Compound  Symmetry  Functional  Result
TiVS4  C2/m  r²SCAN+rVV10  ε″ (interband, 3 eV) 6.0; ε″ (interband, 5 eV) 9.9
Ba2Ga7Si  P-4m2  r²SCAN  ε″ (interband, 0.5 eV) 47; ε″ (interband, 0.75 eV) 27; ε″ (interband, 1 eV) 25; ε″ (interband, 1.25 eV) 27; ε″ (interband, 1.5 eV) 30; ε″ (interband, 2 eV) 26
Ru4ZnAl5  P4/mmm  r²SCAN  ε″ (interband, 0.5 eV) 53; ε″ (interband, 0.75 eV) 41; ε″ (interband, 1 eV) 17; ε″ (interband, 1.25 eV) 12; ε″ (interband, 1.5 eV) 8.6; ε″ (interband, 2 eV) 13
Y4RhTe2S  P2/m  r²SCAN+rVV10  ε″ (interband, 0.5 eV) 35; ε″ (interband, 0.75 eV) 23; ε″ (interband, 1 eV) 9.6; ε″ (interband, 1.25 eV) 5.6; ε″ (interband, 1.5 eV) 3.8; ε″ (interband, 2 eV) 5.8